Computed values

Ba4PoI4 (space group No. 12), S substitutional on I (5-fold site), 1 in every 12 substituted | DFT (r2SCAN) | substitutional energy -1.24 eV
ordered ZrS1.5Te0.5 (space group No. 12), As substitutional on S (site 2 of 3), 1 in every 18 substituted | HSE06+D3(BJ) (remark: doubtful: it includes the strain energy of another functional's geometry) | substitutional energy 2.45 eV
Ga6AlP6As (space group R3m), Hg substituting for Ga (site 3 of 6), 1 in 18 | PBEsol+D3 (remark: doubtful: it includes the strain energy of another functional's geometry) | substitutional energy 1.52 eV
BaLa2O4 (space group No. 227), Y substitutional on La, 1 in every 8 substituted | DFT (r2SCAN) (remark: doubtful: it includes the strain energy of another functional's geometry) | substitutional energy -0.42 eV